DFT results

hybrid DFT (HSE06) predicts that interstitial O near the interface of amorphous Al2O3 on amorphous InGaZnO4 (3.9 Å into the amorphous InGaZnO4 from interface 1, bonded to 1 Ga + 2 O at charge +2, bonded to 1 Ga + 2 In at charge -2) (remark: one site in one model; its depth differs with its charge; this method missed its lab check) has an A_iso(17O) of the atom with the highest spin population, q = +1 of -45.7 MHz.